F1 Ga1 O1 (space group Pnma)
functional: HSE06
computed least direct gap: 5.00 eV
density: 5.08 g/cm³
energy above competing phases: 21 meV/atom

Ca7 O48 Pd1 Pt24 (space group Cmmm)
functional: PBEsol
energy of formation: -1.07 eV/atom